- low-density a-InGaZnO4 (ρ = 5.53 g/cm³), O atom (bonded to 4 In; 3.64 Å from the defect) at interstitial H (charge +1; as a hydroxyl; nearest metals Ga at 2.4 Å, Ga at 2.5 Å, In at 2.7 Å, Ga at 2.8 Å and In at 3.5 Å): HSE06 on r²SCAN geometries (remark: such values missed their lab check; a learned potential made the glass) quadrupole coupling C_Q of ¹⁷O 1.26 MHz